First-principles data

According to transition-state theory on r²SCAN+rVV10, tricarbonyl(cycloheptatriene)molybdenum adsorbed on a full inhibitor layer of butanal (bound by butanal → C4H8O*; 0.9 per nm²) on amorphous Si3N4 surface with 4.3 NH2 nm⁻² and 4.3 NH nm⁻² (1.16 nm² periodic slab model) (remark: not checked against measurements; one patch of a glass that a learned potential made; the slab has a lower form; with estimated vibrations) has a Arrhenius activation energy of molecular desorption (250 °C) of 0.81 eV, a log10 of the prefactor of molecular desorption in s⁻¹ (250 °C) of 17.9, a log10 of the rate constant of molecular desorption in s⁻¹ (150 °C) of 8.3, a log10 of the rate constant of molecular desorption in s⁻¹ (250 °C) of 10.1 and a log10 of the rate constant of molecular desorption in s⁻¹ (350 °C) of 11.4. According to transition-state theory on r²SCAN+rVV10, tricarbonyl(trimethylenemethane)ruthenium adsorbed on a full inhibitor layer of octylphosphonic acid (bound by OctPO3H2 + OH* → PC8H18O3* + H2O; 0.7 per nm²) on methyl-functionalized amorphous SiO2 (model of SiOCH) with 2.8 Si-CH3/nm² and 1.4 OH/nm² (1.45 nm² periodic slab model) (remark: not checked against measurements; one patch of a glass that a learned potential made; the slab may have a lower form; with estimated vibrations) has a Arrhenius activation energy of molecular desorption (250 °C) of 0.52 eV, a log10 of the prefactor of molecular desorption in s⁻¹ (250 °C) of 17.6, a log10 of the rate constant of molecular desorption in s⁻¹ (150 °C) of 11.3 and a log10 of the rate constant of molecular desorption in s⁻¹ (250 °C) of 12.5.